DFT results

TiI4 adsorbed on a full inhibitor layer of (dimethylamino)trimethylsilane (bound by SiMe3(NMe2) + H* → SiC3H9* + C2H7N; 0.7 per nm²) on methylated amorphous SiO₂ with 2.8 × 10¹⁴ Si-CH₃/cm² and 1.4 × 10¹⁴ OH/cm² (SiOCH model) (1.45 nm² supercell, gas pressure 10 Pa) was studied in transition-state theory on ωB97M-V//r²SCAN+rVV10 (remark: not checked against measurements; one patch of a glass that a learned potential made; the slab may have a lower form; with estimated vibrations), where its log10 of the equilibrium fractional coverage by the intact molecule, ignoring reactions (400 °C) equals -9.1.
Bis(ethylcyclopentadienyl)ruthenium adsorbed on hydroxylated rutile SnO₂(110) surface, terminal OH density 4.7 nm⁻² and bridging OH density 4.7 nm⁻² (1.29 nm² supercell, gas pressure 10 Pa) was studied in transition-state theory on r²SCAN+rVV10 (remark: not checked against measurements; an electron probably moves on adsorption; sensitive to the slab's thickness), where its log10 of the equilibrium fractional coverage by the intact molecule, ignoring reactions (250 °C) equals -5.6.
(cyclopentadienyl)tris(dimethylamido)hafnium adsorbed on a full inhibitor layer of octylphosphonic acid (bound by OctPO3H2 + NH2* → PC8H18O3* + NH3; 4.3 per nm²) on amorphous Si₃N₄ with 4.3×10¹⁴ cm⁻² NH₂ and 4.3×10¹⁴ cm⁻² NH (1.16 nm² supercell, gas pressure 10 Pa) was studied in transition-state theory on optB88-vdW//r²SCAN+rVV10 (remark: not checked against measurements; one patch of a glass that a learned potential made; the slab has a lower form; with estimated vibrations), where its log10 of the equilibrium fractional coverage by the intact molecule, ignoring reactions (250 °C) equals -7.6.
Within transition-state theory on rev-vdW-DF2//r²SCAN+rVV10, HfCl4 adsorbed on a full inhibitor layer of 1-octanethiol (bound by OctSH → C8H17S* + ½ H2; 5.7 per nm²) on clean Ru(0001) (1.57 nm² supercell, gas pressure 10 Pa) (remark: not checked against measurements; with estimated vibrations) is found to have a log10 of the equilibrium fractional coverage by the intact molecule, ignoring reactions (250 °C) of -10.9.
MoO2Cl2 adsorbed on a full inhibitor layer of pyridine (bound by pyridine → C5H4N* + ½ H2; 5.2 per nm²), less one molecule per cell, on clean c-TaN(100), distorted (1.54 nm² supercell, gas pressure 10 Pa) was studied in transition-state theory on optB88-vdW//r²SCAN+rVV10 (remark: not checked against measurements; its electronic state is in doubt; the ideal slab's distortion is peculiar to this cell; with estimated vibrations), where its log10 of the equilibrium fractional coverage by the intact molecule, ignoring reactions (400 °C) equals 0.0.
Within transition-state theory on rev-vdW-DF2//r²SCAN+rVV10, tris(methylcyclopentadienyl)yttrium adsorbed on a full inhibitor layer of aniline (bound by aniline → C6H6N* + ½ H2; 4.5 per nm²) on bare TiN(100) (1.78 nm² cell, gas at 10 Pa) (remark: not checked against measurements; with estimated vibrations) is found to have a log10 of the equilibrium fractional coverage by the intact molecule, ignoring reactions (250 °C) of -10.6.
Within transition-state theory on r²SCAN+rVV10, tricarbonyl(2,3-dimethylbutadiene)ruthenium adsorbed on chlorinated monoclinic HfO2(-111), with 2.3 terminal Cl and 6.9 bridging Cl per nm² (1.31 nm² cell, gas at 10 Pa) (remark: not checked against measurements; includes the strain of a crowded layer) is found to have a log10 of the equilibrium fractional coverage by the intact molecule, ignoring reactions (250 °C) of -9.1.
Within transition-state theory on optB88-vdW//r²SCAN+rVV10, H2O adsorbed on a full inhibitor layer of ethanol (bound by EtOH + OH* → C2H5O* + H2O; 5.7 per nm²) on wurtzite-structure (B4) CoO(0001) with 5.7 bridging OH per nm², standing in for the native oxide of cobalt (1.40 nm² supercell, gas pressure 10 Pa) (remark: r2SCAN+rVV10 missed its lab check on layers' densities and losses; includes a rearrangement of the surface; the reference surface relaxed to a lower form; this method nearly closes the oxide's gap) is found to have a log10 of the equilibrium fractional coverage by the intact molecule, ignoring reactions (250 °C) of -5.8.
Within transition-state theory on r²SCAN+rVV10, AlCl3 adsorbed on a full inhibitor layer of aniline (bound by aniline → C6H6N* + ½ H2; 2.7 per nm²) on bare W(110) (1.48 nm² cell, gas at 10 Pa) (remark: not checked against measurements; with estimated vibrations) is found to have a log10 of the equilibrium fractional coverage by the intact molecule, ignoring reactions (250 °C) of 0.0.
Bis(ethylcyclopentadienyl)ruthenium adsorbed on a full inhibitor layer of aniline (bound by aniline → C6H6N* + ½ H2; 3.9 per nm²) on bare Cu(100) (1.01 nm² cell, gas at 10 Pa) was studied in transition-state theory on r²SCAN+rVV10 (remark: not checked against measurements; crowded by its periodic images; with estimated vibrations), where its log10 of the equilibrium fractional coverage by the intact molecule, ignoring reactions (250 °C) equals -7.0.
Within transition-state theory on r²SCAN+rVV10, tetrakis(dimethylamido)hafnium adsorbed on a full inhibitor layer of butanethiol (bound by BuSH → C4H9S* + ½ H2; 5.0 per nm²) on O-precovered Mo(110) (θ = 0.5 ML, threefold hollows, 2×1 structure) (1.82 nm² supercell, gas pressure 10 Pa) (remark: not checked against measurements; with estimated vibrations) is found to have a log10 of the equilibrium fractional coverage by the intact molecule, ignoring reactions (250 °C) of -9.2.
Within transition-state theory on r²SCAN+rVV10, H2 adsorbed on amorphous MoO3 with 4.1 OH per nm² (a model of molybdenum's native oxide), carrying the product of O-H* + Mo(NMe2)4 → O-Mo(NMe2)3* + HNMe2 (1.46 nm² supercell, gas pressure 10 Pa) (remark: not checked against measurements; includes a rearrangement of the surface; its electronic state is in doubt; one patch of a glass that a learned potential made; the precursor's own reaction is doubtful) is found to have a log10 of the equilibrium fractional coverage by the intact molecule, ignoring reactions (250 °C) of -10.5.
(dimethylamino)trimethylsilane adsorbed on bare Ta(110) (1.23 nm² cell, gas at 10 Pa) was studied in transition-state theory on optB88-vdW//r²SCAN+rVV10 (remark: not checked against measurements), where its log10 of the equilibrium fractional coverage by the intact molecule, ignoring reactions (250 °C) equals -4.7.
Within transition-state theory on optB88-vdW//r²SCAN+rVV10, MoO2Cl2 adsorbed on a full inhibitor layer of butanethiol (bound by BuSH → C4H9S* + ½ H2; 6.5 per nm²) on bare NiAl(110) slab (0.92 nm² supercell, gas pressure 10 Pa) (remark: not checked against measurements; with estimated vibrations) is found to have a log10 of the equilibrium fractional coverage by the intact molecule, ignoring reactions (400 °C) of -8.2.
RuO4 adsorbed on bare TiC(100) slab (1.21 nm² supercell, gas pressure 10 Pa) was studied in transition-state theory on rev-vdW-DF2//r²SCAN+rVV10 (remark: not checked against measurements; a structure isn't fully relaxed), where its log10 of the equilibrium fractional coverage by the intact molecule, ignoring reactions (250 °C) equals 0.0.
MoOCl4 adsorbed on H-passivated Si(110) with a single H bonded to every outermost Si atom (1.25 nm² supercell, gas pressure 10 Pa) was studied in transition-state theory on HSE06-D3(BJ)//r²SCAN+rVV10 (remark: not checked against measurements; an electron probably moves on adsorption; its electronic state is in doubt), where its log10 of the equilibrium fractional coverage by the intact molecule, ignoring reactions (250 °C) equals -6.4.